Simulation summary

formula; method; interfacial energy γ [J/m2]
Re3B–3C-SiC(110) interface; DFT (r2SCAN); 2.69
Na–AlN(10-10) interface; DFT (r2SCAN); 1.77
VPt2 on GaN(10-10); DFT (r2SCAN); 1.95
LaSi on InAlAs2(110); DFT (r2SCAN); -0.53
NiAs2–AlN(0001) interface; DFT (r2SCAN); 2.01
Pt2Si on SiGe(001); DFT (r2SCAN); 0.38
Fe3Pt on GaN(0001); DFT (r2SCAN); 1.60
NbRh3–SiGe(110) interface; DFT (r2SCAN); -0.62
RhO2 on β-Ga2O3(100); DFT (r2SCAN); 1.61
LaPd3–Ge(001) interface; DFT (r2SCAN); -0.06
HfMo2–AlN(10-10) interface; DFT (r2SCAN); 2.36
CrB2 on 3C-SiC(001); DFT (r2SCAN); 1.80
Ir2Si–Si(111) interface, with segregated Be; DFT (r2SCAN); -0.24
LaZn5–AlGaN2(000-1) interface; DFT (r2SCAN); 0.96
ZrIr3–Ga2AsP(001) interface; DFT (r2SCAN); 0.23
GdSi–Si(001) interface, with segregated Te; DFT (r2SCAN); 0.74
Ta2Ni–Ge(111) interface; DFT (r2SCAN); 0.56
TiPt8–GaN(10-10) interface; DFT (r2SCAN); 1.21
Bi–ZnO(000-1) interface; DFT (r2SCAN); 1.02
NbTe2–β-Ga2O3(001) interface; DFT (r2SCAN); 1.11
MgAu–InAlAs2(110) interface; DFT (r2SCAN); 0.60
TiB2–InGaP2(001) interface; DFT (r2SCAN); 1.70
Nb3Sb–6H-SiC(000-1) interface; DFT (r2SCAN); 1.87
α-FeSi2 on Si(111), with segregated Te; DFT (r2SCAN); 1.48